Calculated properties

## monoclinic As6 Ni1 Rh1 in C2/m, #12
DFT-r2SCAN results
E_form: -0.32 eV per atom

## Na4Pu3ZrS8 in R-3m
DFT-r2SCAN results
Zr–S nearest-neighbor distance: 2.63 Å
Pu–S nearest-neighbor distance: 2.79 Å
Na–S nearest-neighbor distance: 2.89 Å

## alpha-uranium tetrafluoride oxide
r2SCAN shifted to the HSE06 gap results
refractive index n (λ → ∞): 1.66
clamped-ion dielectric permittivity ε(∞): 2.75
589 nm refractive index: 1.68
Δn (long-wavelength limit): 0.046
optical anisotropy Δn (589 nm): 0.047
Abbe number: 35

## ZrCuGaGe in P4/nmm
DFT-r2SCAN results
C11: 210 GPa
C12: 92.3 GPa
C13: 77.6 GPa
C33: 160 GPa
C44: 73.0 GPa
C66: 104 GPa

## Y6Zn5Ge in Cmmm
DFT-r2SCAN results
per-atom electron population of the occupied Y(4d) states: 2.4
mean energy of the filled yttrium 4d states measured from the Fermi level: -1.83 eV
per-atom electron population of the occupied Zn(3d) states: 9.9
mean energy of the filled zinc 3d states measured from the Fermi level: -7.23 eV
per-atom electron population of the occupied Ge(4s) states: 1.4
mean energy of the filled germanium 4s states measured from the Fermi level: -8.63 eV

## LiAg5Br8 in I-4
r2SCAN+rVV10 results
theoretical VBM–CBM gap: 0.00 eV

## cubic Al2 La5 Ru3 in I213, #199
DFT-r2SCAN results
per-atom electron population of the occupied La(5d) states: 2.2
mean energy of the filled lanthanum 5d states measured from the Fermi level: -1.99 eV
per-atom electron population of the occupied La(4f) states: 0.2
mean energy of the filled lanthanum 4f states measured from the Fermi level: -1.53 eV
per-atom electron population of the occupied Ru(4d) states: 7.4
mean energy of the filled ruthenium 4d states measured from the Fermi level: -2.04 eV

## C11H15Cl2NO2 in P21
r2SCAN+rVV10 results
energy separation between the two highest valence bands: 0.01 eV

## Nb2V3Si4 in P21/c
DFT-r2SCAN results
C11: 331 GPa
C12: 147 GPa
C13: 115 GPa
C22: 327 GPa
C23: 117 GPa
C33: 379 GPa

## Ca2RhBi2 in C2/m
r2SCAN+rVV10 results
interband ε_2 averaged over 800–2500 nm: 21

## orthorhombic Ag1 Ga2 Mg1 Sr1 in Imm2, #44
DFT-r2SCAN results
Mg quadrupolar coupling constant C_Q (absolute value): 2.54 MHz
max. NQR freq. (Mg): 0.730 MHz
zz component of the Ag electric-field-gradient tensor in its principal axis system: 7.03 ×10²¹ V/m²
quadrupole asymmetry parameter for silver: 0.42

## NiGeP3 in Cc
DFT-r2SCAN results
distance between nearest phosphorus atoms: 2.21 Å
Ni–P nearest-neighbor distance: 2.23 Å
Ni–Ge nearest-neighbor distance: 2.38 Å

## orthorhombic platinum(IV) selenide (PtSe2) in Pnma, #62
DFT-HSE06 results
theoretical VBM–CBM gap: 0.32 eV
lab value: PtSe2 (1T, P-3m1): band gap = 0.62 eV (film, bilayer, scanning tunneling spectroscopy)

## orthorhombic Zn1 Zr5 in Cmmm, #65
DFT-r2SCAN results
L* (CIELAB colour): 81
CIELAB a* (+ red, − green): 2
b* (CIELAB color): 3
C*_ab: 3

## monoclinic Ag2 Cl8 Na1 Sn1 in P2/m, #10
DFT-HSE06 results
theoretical minimum direct energy gap: 0.50 eV
theoretical SOC-corrected band gap: 0.37 eV

## orthorhombic Cu1 Mg1 O4 V1 in Cmcm, #63
DFT-r2SCAN results
C44: 55.8 GPa
C55: 46.5 GPa
C66: 45.4 GPa

## K2BaCeO4 in P2/m
DFT-r2SCAN results
electron mass parallel to the b-axis: 14 m_0

## BaPdAl2 in Cmcm
DFT-r2SCAN results
per-atom electron population of the occupied Ba(5p) states: 6.0
mean energy of the filled barium 5p states measured from the Fermi level: -13.90 eV
per-atom electron population of the occupied Pd(4d) states: 9.4
mean energy of the filled palladium 4d states measured from the Fermi level: -3.74 eV
per-atom electron population of the occupied Al(3p) states: 2.5
mean energy of the filled aluminum 3p states measured from the Fermi level: -2.53 eV

## Cs2HgGeS4 in C2
r2SCAN+rVV10 results
electron effective mass at 5° from the normal to the ab plane: 0.33 m_0
effective electron mass at 5° to the a direction: 0.74 m_0
electron mass parallel to the b-axis: 0.89 m_0

## C2H6O2N4 in P21/c
r2SCAN+rVV10 results
mean Bader atomic volume of carbon: 4.9 Å3
mean Bader atomic volume of hydrogen: 2.8 Å3
mean Bader atomic volume of oxygen: 15.5 Å3
mean Bader atomic volume of nitrogen: 12.9 Å3

## Pb2MnReO6 in I4mm
r2SCAN+U results
per-atom electron population of the occupied Pb(6s) states: 1.8
occupied Pb 6s band centre relative to the VBM: -7.41 eV
per-atom electron population of the occupied Pb(6p) states: 0.9
occupied Pb 6p band centre relative to the VBM: -4.84 eV
per-atom electron population of the occupied Mn(3d) states: 5.1
occupied Mn 3d band centre relative to the VBM: -3.49 eV

## CoPdPt2 in R-3m
DFT-r2SCAN results
E_form: -0.10 eV per atom

## Ge2ON2 in Imm2
DFT-r2SCAN results
energy separation between the two highest valence bands: 0.70 eV

## tetragonal Ag2 Co1 I4 in I-42m, #121
DFT-HSE06 results
theoretical minimum direct energy gap: 2.96 eV
theoretical SOC-corrected band gap: 2.67 eV

## Fr2ReBr6 in Fm-3m
r2SCAN+rVV10 results
average volume per atom: 34.7 Å3/atom

## monoclinic Ag3 Bi1 S6 Y2 in C2/m, #12
DFT-r2SCAN results
average volume per atom: 21.7 Å3/atom

## rhombohedral Pd5 Pt3 in R-3m, #166
DFT-r2SCAN results
per-atom electron population of the occupied Pd(4d) states: 9.2
mean energy of the filled palladium 4d states measured from the Fermi level: -2.70 eV
per-atom electron population of the occupied Pt(5d) states: 8.9
mean energy of the filled platinum 5d states measured from the Fermi level: -3.19 eV

## monoclinic Cd2 Na3 Np1 S6 in C2/m, #12
DFT-r2SCAN results
Np–S nearest-neighbor distance: 2.63 Å
Cd–S nearest-neighbor distance: 2.73 Å
Na–S nearest-neighbor distance: 2.85 Å

## SeOF in P1
r2SCAN+rVV10 shifted to the HSE06 gap results
optical absorption edge at 1 μm⁻¹ (direct transitions only): 3.79 eV
theoretical absorption onset relative to the band gap: 0.50 eV
optical absorption edge at 10 μm⁻¹ (direct transitions only): 3.85 eV
direct optical absorption coefficient α at λ = 589 nm: 0.00 per μm
ideal solar cell efficiency for a 0.5 μm thick absorber with direct absorption only: 0.2 %

## cubic C1 Dy3 Pb1 in Pm-3m, #221
DFT-r2SCAN results
shear modulus G: 64.4 GPa
modulus of elasticity: 154 GPa
Poisson ratio (ν): 0.20
calculated density: 10 g/cc
bulk modulus −V(∂P/∂V): 85.5 GPa
A^U: 0.09

## Sc2ZrAg in Imm2
DFT-r2SCAN results
L* (CIELAB colour): 79
CIELAB a* (+ red, − green): 0.00
b* (CIELAB color): 0.00
C*_ab: 0.00

## triclinic C11H12ClN3S2 in P-1, #2
r2SCAN+rVV10 results
E_form: -0.10 eV per atom